First-principles data

Compound & Space group & Case & Method & Remark & Result \\
\hline
Ga$_{8}$P$_{3}$As$_{5}$ & Cm & neutral phosphorus-on-arsenic antisite (PAs) (site 2 of 5), 32-site supercell, all Δμ = 0 relative to the elemental phases & OFR2 & doubtful: it includes the strain energy of another functional's geometry & formation energy -0.1 eV \\
Na$_{3}$MoO$_{3}$F$_{3}$ & R3 & neutral fluorine monovacancy (VF), 30-atom supercell & GGA-PBEsol & - & net spin moment of the cell 1 μB \\
LaBrI2 & - & Se substituting for Br in a sheet, 1 in 8 & HSE06 hybrid DFT & - & ionization energy 6.9 eV \\
Cr-Pd-Sn compound CrPd$_{12}$Sn$_{3}$ & P4/mmm & - & r2SCAN meta-GGA & - & density of states within about 0.4 eV of the Fermi level 0.631 states/eV per atom; spin polarisation near the Fermi level 30.50 %; largest spin moment on one atom 3.502 μB \\
Ta2W & I4/mmm & (001) surface, 4.9 Å film & mBEEF & doubtful: it includes the strain energy of another functional's geometry & surface energy 2.7 J/m² \\
tungsten chromium nitride W$_{5}$CrN$_{6}$ & P3m1 & - & HISS & - & largest spin moment on one atom 2.159 μB \\
zirconium titanium selenide ZrTi$_{2}$Se$_{6}$ & C2/m & - & rVV10 & - & volume 24 Å³ per atom \\
In$_{4}$NP$_{2}$As & Pm & neutral indium monovacancy (VIn) (site 1 of 4), 32-site supercell, all Δμ = 0 relative to the elemental phases & GGA-PBEsol & - & formation energy 2.7 eV \\